Task: estimate the r²SCAN result for an atom of titanium replacing scandium at the coincidence interface joining the (111) face of Al₃Sc to the (0001) face of ruthenium (one solute atom per 0.87 nm², matched at 3:13 surface cells, rotated by 16.1°, Ru strained by 2.7% and 2.7%) (remark: not checked against measurements; an idealized interface, with no sites tried inside the Ru; the conductor would break within itself first).
Answer: ΔE_seg^FS from substitutional bulk Al₃Sc sites, solute on the Ru fracture surface (negative = bound) 1.45 eV